YMnC₂ (#38) by DFT (r2SCAN) -> interband ε_2 at 3 eV 10, interband ε_2 at 5 eV 6.0
Sc₆Sn₂Sb (#189) by DFT (r2SCAN) -> interband ε_2 at 3 eV 12, interband ε_2 at 5 eV 9.6
Mg₆Pd₂Cu (#164) by DFT (r2SCAN) -> interband ε_2 at 0.5 eV 66, interband ε_2 at 0.75 eV 23, interband ε_2 at 1 eV 16, interband ε_2 at 1.25 eV 11, interband ε_2 at 1.5 eV 8.9, interband ε_2 at 2 eV 15
Hf2Ni3Cu4 (C2/m) by DFT (r2SCAN) -> interband ε_2 at 3 eV 13, interband ε_2 at 5 eV 7.9
Ca₂RhGa₁₂ (#123) by DFT (r2SCAN) -> interband ε_2 at 0.5 eV 48, interband ε_2 at 0.75 eV 41, interband ε_2 at 1 eV 34, interband ε_2 at 1.25 eV 29, interband ε_2 at 1.5 eV 27, interband ε_2 at 2 eV 28
Hf2CuAl (P4/mmm) by DFT (r2SCAN) -> interband ε_2 at 0.5 eV 57, interband ε_2 at 0.75 eV 52, interband ε_2 at 1 eV 39, interband ε_2 at 1.25 eV 29, interband ε_2 at 1.5 eV 29, interband ε_2 at 2 eV 22
MgAu₂Zn₂ (#139) by DFT (r2SCAN) -> interband ε_2 at 0.5 eV 37, interband ε_2 at 0.75 eV 37, interband ε_2 at 1 eV 58, interband ε_2 at 1.25 eV 44, interband ε_2 at 1.5 eV 27, interband ε_2 at 2 eV 14
Sc₄PtCu₃ (#166) by DFT (r2SCAN) -> interband ε_2 at 0.5 eV 108, interband ε_2 at 0.75 eV 40, interband ε_2 at 1 eV 18, interband ε_2 at 1.25 eV 12, interband ε_2 at 1.5 eV 8.9, interband ε_2 at 2 eV 6.7
La2Rh3ZnSi4 (P-4m2) by DFT (r2SCAN) -> interband ε_2 at 0.5 eV 74, interband ε_2 at 0.75 eV 44, interband ε_2 at 1 eV 32, interband ε_2 at 1.25 eV 29, interband ε_2 at 1.5 eV 17, interband ε_2 at 2 eV 12
Nd₄MgIr (#216) by DFT (r2SCAN) -> interband ε_2 at 0.5 eV 87, interband ε_2 at 0.75 eV 67, interband ε_2 at 1 eV 51, interband ε_2 at 1.25 eV 31, interband ε_2 at 1.5 eV 25, interband ε_2 at 2 eV 21
Ca2YZn4Si4 (Immm) by DFT (r2SCAN) -> interband ε_2 at 0.5 eV 22, interband ε_2 at 0.75 eV 14, interband ε_2 at 1 eV 13, interband ε_2 at 1.25 eV 13, interband ε_2 at 1.5 eV 15, interband ε_2 at 2 eV 15
Cu₃Sn (#166) by DFT (r2SCAN) -> interband ε_2 at 3 eV 10, interband ε_2 at 5 eV 6.7
B19′ ZrCu martensite by DFT (r2SCAN) -> interband ε_2 at 3 eV 12, interband ε_2 at 5 eV 6.9
TmPdIn (#189) by DFT (r2SCAN) -> interband ε_2 at 0.5 eV 32, interband ε_2 at 0.75 eV 27, interband ε_2 at 1 eV 29, interband ε_2 at 1.25 eV 31, interband ε_2 at 1.5 eV 20, interband ε_2 at 2 eV 14
Ti₃CoNi₂ (#123) by DFT (r2SCAN) -> interband ε_2 at 0.5 eV 60, interband ε_2 at 0.75 eV 42, interband ε_2 at 1 eV 25, interband ε_2 at 1.25 eV 18, interband ε_2 at 1.5 eV 15, interband ε_2 at 2 eV 11
Ca₂PdZn (#123) by DFT (r2SCAN) -> interband ε_2 at 3 eV 5.9, interband ε_2 at 5 eV 4.6
SrAgAu2Ga (I-4m2) by DFT (r2SCAN) -> interband ε_2 at 0.5 eV 65, interband ε_2 at 0.75 eV 55, interband ε_2 at 1 eV 37, interband ε_2 at 1.25 eV 27, interband ε_2 at 1.5 eV 19, interband ε_2 at 2 eV 12
PtZn₂Ga₈ (#12) by DFT (r2SCAN) -> interband ε_2 at 0.5 eV 105, interband ε_2 at 0.75 eV 73, interband ε_2 at 1 eV 57, interband ε_2 at 1.25 eV 44, interband ε_2 at 1.5 eV 43, interband ε_2 at 2 eV 33
CaLaCuAl (#216) by DFT (r2SCAN) -> interband ε_2 at 0.5 eV 36, interband ε_2 at 0.75 eV 32, interband ε_2 at 1 eV 24, interband ε_2 at 1.25 eV 17, interband ε_2 at 1.5 eV 15, interband ε_2 at 2 eV 21
Y₁₂Cu₆Sn (#204) by DFT (r2SCAN) -> interband ε_2 at 0.5 eV 57, interband ε_2 at 0.75 eV 45, interband ε_2 at 1 eV 36, interband ε_2 at 1.25 eV 27, interband ε_2 at 1.5 eV 23, interband ε_2 at 2 eV 18
La₂Ni₂Rh (#71) by DFT (r2SCAN) -> interband ε_2 at 0.5 eV 51, interband ε_2 at 0.75 eV 33, interband ε_2 at 1 eV 34, interband ε_2 at 1.25 eV 27, interband ε_2 at 1.5 eV 24, interband ε_2 at 2 eV 25
WRuPd (#63) by DFT (r2SCAN) -> interband ε_2 at 0.5 eV 63, interband ε_2 at 0.75 eV 50, interband ε_2 at 1 eV 58, interband ε_2 at 1.25 eV 48, interband ε_2 at 1.5 eV 45, interband ε_2 at 2 eV 37
CaPd₂AsP (#139) by DFT (r2SCAN) -> interband ε_2 at 0.5 eV 71, interband ε_2 at 0.75 eV 56, interband ε_2 at 1 eV 35, interband ε_2 at 1.25 eV 23, interband ε_2 at 1.5 eV 19, interband ε_2 at 2 eV 11
Zr9Ta4Pt (P63/mmc) by DFT (r2SCAN) -> interband ε_2 at 3 eV 17, interband ε_2 at 5 eV 9.5
MgInGe (#189) by DFT (r2SCAN) -> interband ε_2 at 3 eV 19, interband ε_2 at 5 eV 3.6
Ca₂IrAu (#123) by DFT (r2SCAN) -> interband ε_2 at 3 eV 6.9, interband ε_2 at 5 eV 5.9
Ag₁₂ZnAl₃ (#123) by DFT (r2SCAN) -> interband ε_2 at 0.5 eV 87, interband ε_2 at 0.75 eV 29, interband ε_2 at 1 eV 10, interband ε_2 at 1.25 eV 5.7, interband ε_2 at 1.5 eV 5.1, interband ε_2 at 2 eV 9.4
FeRu₃Si₂ (#123) by DFT (r2SCAN) -> interband ε_2 at 0.5 eV 22, interband ε_2 at 0.75 eV 15, interband ε_2 at 1 eV 14, interband ε_2 at 1.25 eV 15, interband ε_2 at 1.5 eV 20, interband ε_2 at 2 eV 20
LiLaSn₂ (#63) by DFT (r2SCAN) -> interband ε_2 at 3 eV 16, interband ε_2 at 5 eV 7.8
Pd₂MnAl (#123) by DFT (r2SCAN) -> interband ε_2 at 3 eV 13, interband ε_2 at 5 eV 6.9
La₃Mg₃Ir₂Au (#189) by DFT (r2SCAN) -> interband ε_2 at 0.5 eV 87, interband ε_2 at 0.75 eV 50, interband ε_2 at 1 eV 37, interband ε_2 at 1.25 eV 30, interband ε_2 at 1.5 eV 24, interband ε_2 at 2 eV 20
PuRu₃C (#221) by DFT (r2SCAN) -> interband ε_2 at 3 eV 19, interband ε_2 at 5 eV 14